Formula  Symmetry  Functional  Nearest neighbours (Zr–N) [Å]  Nearest neighbours (Zr–Ge) [Å]
GeN2Zr4  Cmcm, orthorhombic  r2SCAN meta-GGA  2.24  2.67